Compound & Space group & Theory & Shear modulus [GPa] & Young's modulus [GPa] \\
\hline
Ca(VO)2(PO4)2 & Fdd2 & r²SCAN+U & 74 & 185 \\